Si3Ge (P-4m2) with Sn on 0.521% of the Si sites (1.9×10²⁰ cm⁻³), ordered alloy, periodic array of neutral dopants, site beside 2 Si and 2 Ge, at the undoped r2SCAN lattice, site symmetry mm2, no spin-orbit coupling / LAK on r²SCAN geometries (remark: not checked against measurements; another form is close in energy, and other methods may prefer it) / electron–dopant scattering potential (rms matrix element × cell volume) for states 0.40 Å⁻¹ apart and 0.20 eV from the band edge 11 eV Å³
BP (space group F-43m) doped with 6.7×10²⁰ cm⁻³ O occupying 1.56% of the P sublattice, periodic dopant array, charge state q = 0, cell fixed to the undoped r2SCAN lattice, local symmetry 3m, no SOC / DFT (r2SCAN) (remark: not checked against measurements) / electron–dopant scattering potential (rms matrix element × cell volume) for states 0.69 Å⁻¹ apart and 0.04 eV from the band edge 100 eV Å³
ZnO (space group P63mc) with 1.39% H occupancy of the O sites (5.9×10²⁰ H atoms per cm³), periodically repeated neutral dopants, lattice constants fixed at the undoped r2SCAN values, no SOC / TASK on r²SCAN geometries (remark: not checked against measurements) / electron–dopant scattering potential (rms matrix element × cell volume) for states 0.40 Å⁻¹ apart and 0.54 eV from the band edge 110 eV Å³
manganese-doped R3m InGaZnO4 with a dopant concentration of 1.4×10²¹ cm⁻³ (11.1% of the gallium sites), crystal with separate Ga and Zn layers, neutral dopants in a periodic supercell, undoped r2SCAN lattice parameters, without SOC / HSE06 on r²SCAN geometries (remark: not checked against measurements) / electron–dopant scattering potential (rms matrix element × cell volume) for states 0.73 Å⁻¹ apart and 1.51 eV from the band edge 49 eV Å³